[SevenNet-0 (machine-learned potential)] Si2GeSn (space group P3m1, no. 156), (0001)-plane biaxial strain: +1%: elastic strain energy = 1.616 meV/atom, average of the two in-plane principal stresses (tension taken as positive) = 1.037 GPa
[revTPSS] Sr2TiSnO6 (space group Pmm2, no. 25): calculated lowest direct bandgap = 3.110 eV
[DFT-PBEsol] In2GaSb3Se9, sheet: mean nearest-neighbour distance = 2.699 Å, out-of-plane distance between the outermost atoms = 6.497 Å, length of lattice vector a = 6.830 Å, average Se-site bond length (first coordination sphere) = 2.803 Å
[DFT-PBE] cubic perovskite PbVO3, pressure: 12 GPa: mean density of states in a window of roughly ±0.2 eV centred on E_F = 0.349 states/eV per atom, electron spin polarization in an energy window around E_F = 17.23 %
[DFT-PBEsol] fluorite-type Al2Cu (space group Fm-3m), at 5 GPa: length of lattice vector a = 5.638 Å, mass density = 4.354 g/cm3, mean nearest-neighbour distance = 2.442 Å, shortest center-to-vertex distance in the Cu coordination polyhedron = 2.442 Å, maximum distance from Cu to its first-shell neighbors = 2.442 Å, (V − V_0)/V_0 = -4.345 % [lab value: Al2Cu (θ, I4/mcm) at ambient pressure: density 4.27 g/cm³]
[rSCAN] SnGeSeTe, sheet, +0.8% uniaxial strain along a shortest lattice vector (remark: doubtful): E_vac − E_CBM = 3.3 eV
[DFT-PBEsol] Zn2SSe (space group P3m1, no. 156), 12% unlike-species pairs, P3m1 ordering: energy measured from that of the P3m1 ordering with an unlike-pair fraction of 38% = -0.294 meV/atom
[MACE-MPA-0 (machine-learned potential)] InAlO3 (space group R32, no. 155): polycrystalline shear modulus in the Voigt-Reuss-Hill approximation = 86.37 GPa, Young's modulus (Voigt–Reuss–Hill average) = 224.4 GPa, elastic stiffness c11 = 331.6 GPa, elastic stiffness c12 = 156.4 GPa, elastic stiffness c13 = 109.3 GPa, elastic stiffness c33 = 277.4 GPa